formula & symmetry & functional & remark & energy of formation [eV/atom] \\
\hline
Cd5S2Se3 & R-3m, No. 166 & optB88-vdW & doubtful: it includes the strain energy of another functional's geometry & -0.56 \\
Pb4S2SeTe & Cm, No. 8 & optB88-vdW & doubtful: it relaxed to a cell whose proportions differ from the given one's by over 8% & -0.50 \\
Cd2OS & I-42d, No. 122 & PBEsol & - & -0.80 \\
NbWCN & I4_1md, No. 109 & HSE06 & - & -0.30 \\
V2W3 & R-3m, No. 166 & HSE06 & - & -0.11 \\
CdMgZn3S2Te3 & Cm, No. 8 & r2SCAN & - & -0.83 \\
RhPS & P213 & r²SCAN-L & - & -0.79 \\
Nb2TaMo3 & P2/m, No. 10 & LAK & doubtful: it includes the strain energy of another functional's geometry & -0.03 \\